DFT results

We ran HISS on N_O close to the interface of the a-SiO2/a-InGaZnO4 heterostructure, model no. 2 (1.8 Å from interface 1 on the amorphous SiO2 side) (remark: one site in one model; the same calculation in HSE06 missed its lab check) and found that its thermodynamic charge-state transition energy (+2/+1) measured from the valence band top of amorphous InGaZnO4 is 1.39 eV, its thermodynamic charge-state transition energy (+1/0) measured from the valence band top of amorphous InGaZnO4 is 1.72 eV and its thermodynamic charge-state transition energy (0/-1) measured from the valence band top of amorphous InGaZnO4 is 3.16 eV.
We ran r²SCAN+rVV10 on rescaled r²SCAN geometries on vacancy-trapped hydrogen in cubic elemental silver [Fm-3m] (equilibrium vacancies, 1 bar H2, compound formation excluded) (remark: not checked against measurements) and found that its log₁₀ solubility of H (H/host atomic ratio) at 100 °C is -20.3, its log₁₀ solubility of H (H/host atomic ratio) at 400 °C is -12.2 and its log₁₀ solubility of H (H/host atomic ratio) at 800 °C is -8.3.